DFT results

Formula	Space group	Case	Method	Remark	Result
MnP-type molybdenum monoarsenide	Pnma	-	optB88-vdW	-	average volume per atom 16.9 Å^3/atom
Cd2HgSeTe2	P3m1	neutral mercury monovacancy (site 1 of 2), 36-atom cell	r²SCAN0	-	calculated largest gap near E_F 0.553 eV; calculated energy gap between occupied and unoccupied states 0.000 eV; maximum spin magnetic moment on a single atom 0.081 μB
YScB4	P6/mmm	hafnium substitutional on yttrium, 1 in 9	vdW-DF3-opt2	-	DOS near E_F (about ±0.4 eV) 0.307 states/eV per atom
GaAlBAs3	Imm2	(100) surface, 9.4 Å film	r2SCAN meta-GGA	doubtful: the gap is so narrow that the bands may be crossed or inverted	calculated electronic band gap 0.10 eV